First-principles data

With DD-r²SCANH, we obtain for LaScF6 (space group Fm-3m) a theoretical band gap of 12.75 eV. With MS-B86bl, we obtain for LaScSe2 (space group R-3m) a theoretical band gap of 0.00 eV.